Computed values

MgIrSn in F-43m, (110) surface; r²SCAN; workfunction 4.14 eV
TaBN in #164; r²SCAN+D4; formation enthalpy -0.68 eV/atom
YBiAsCl3 in #147; r²SCAN; electronic contribution to the dielectric constant from r2SCAN 5.67
Sr7Pd5Pt12 in P-43m; r²SCAN; G-modulus 49 GPa; Young's modulus of elasticity 130 GPa
V6Au3C4 in P-31m; r²SCAN; B_0 207 GPa
NaCr4Ru(CO)20(C2HNF2)3(CN)F2 in #1; r²SCAN+rVV10; formation enthalpy -0.73 eV/atom
Ca2LaZn2Si2O8(AsO4) in #142; r²SCAN; B_0 140 GPa
MgZn2Be2Te5 in #5; r²SCAN+rVV10; B_0 52 GPa
WSi2O7 in #94; r²SCAN; volume 14.9 A^3/atom
AlGeTaO6 in P42nm, interstitial F; the study of a defect (r²SCAN, against HSE06's band edges); ΔH_f of the defect at E_F = E_VBM + E_g/2 in its most favorable growth limit 4.08 eV; fluorine interstitial defect formation energy relative to the pure element, with the Fermi level at midgap 1.01 eV
CaCu5V2O12 in C2; r²SCAN; calculated E_gap 0.00 eV
NaZr2N3 in #194, (0001) facet; r²SCAN (remark: may be polar); γ_surf 1.94 J/m^2
Mn2Rh2Sb in #115; r²SCAN; density 9.48 g/cm^3; energy above the convex hull of competing phases 92 meV per atom; cohesive energy 4.38 eV/atom; N(E_F) 0.39 per eV per atom
Cs2LiAlAs2 in Pmma; HSE; calculated smallest direct gap 0.66 eV; calculated E_gap with SO coupling 0.38 eV
PrScS3 in #62, (101) facet; the study of adsorption in HSE06+D4 (starting from r²SCAN+rVV10's structures); ΔE_ads(CO) at the HSE06-D4 level -0.59 eV
SnGe2I6 in #43; r²SCAN+rVV10; total magnetic moment per atom 0.00 μB/atom
Sn2Te3 in #166; GGA-PBEsol; volume 30.4 A^3/atom
alpha-zirconium monosilicide in #62; r²SCAN; total magnetic moment per atom 0.00 μB/atom
ZrNi4Sb2 in P42/mnm; DFT-LDA; B_0 176 GPa
InMoAs22Te12Se24 in #6; r²SCAN+rVV10; density 5.61 g/cm^3; energy above the convex hull of competing phases 22 meV per atom; cohesive energy 2.97 eV/atom; N(E_F) 0.00 per eV per atom
Sc5Ti3N8 in #166; r²SCAN+rVV10; formation enthalpy -2.17 eV/atom
HgIn16Ge7S32 in #12; r²SCANh; total magnetic moment per atom 0.00 μB/atom
fluorite-type CoSi2 in Fm-3m; OFR2; calculated E_gap 0.00 eV
TiWB2 in #63; r²SCAN; density 10.29 g/cm^3; energy above the convex hull of competing phases 115 meV per atom; cohesive energy 6.98 eV/atom; N(E_F) 0.23 per eV per atom